{"compound": "CuGa3", "space_group": "P42/mnm", "method": "r2SCAN", "formation energy [eV atom⁻¹]": 0.12}